transition state for gas-phase oxidative addition of SiHCl3 to PtCl2(CO)2 to give PtH(SiCl3)Cl2(CO)2, along the singlet reaction coordinate | ωB97X-D3(BJ) | magnitude of the imaginary frequency: 189 cm-1 | total Hirshfeld charge on the first reactant's atoms: 0.02 e
transition state for gas-phase oxidative addition of H2 to CoH(PF3)3 to give CoH3(PF3)3, spin multiplicity 1, reaction step 2/2 | ωB97X-D3(BJ) | magnitude of the imaginary frequency: 580 cm-1 | total Hirshfeld charge on the first reactant's atoms: 0.02 e
Ni(CH2CHCH2)2 + CH3CH2OH → Ni(CH2CHCH2)(CH3CH2O) + CH3CHCH2 TS (protolysis, gas phase), along the singlet reaction coordinate | ωB97X-D3(BJ) | magnitude of the imaginary frequency: 1270 cm-1 | total Hirshfeld charge on the first reactant's atoms: 0.04 e
transition state of the gas-phase oxidative addition TaHCp2 + N2H4 → TaH(NH2)2Cp2, 2-step triplet route, step 2 | ωB97X-D3(BJ) | magnitude of the imaginary frequency: 2335 cm-1 | total Hirshfeld charge on the first reactant's atoms: -0.20 e | net spin population on the first reactant's atoms: 1.52